First-principles data

Q: What does rev-vdW-DF2 give for the reaction Ti(C2H4)CpCl2* → TiCpCl2* + C2H4* on Al-terminated γ-TiAl(110)?
A: The breaking Ti-C bond distance at the TS is 2.91 angstrom, the ν_imag of the transition state (magnitude, slab frozen) is 73 cm⁻¹, the net QTAIM charge on the adsorbate in the transition state is -0.79 e and the ZPE difference between transition state and initial state is 0.05 eV.